According to DFT-LDA, Ge2Ga2Te5 [P-3m1, no. 164] has a total DOS at the Fermi energy of 0.345 states/eV per atom.
According to GGA-PBE, ZrCo2 [Fd-3m] has a total DOS at the Fermi energy of 1.274 states/eV per atom.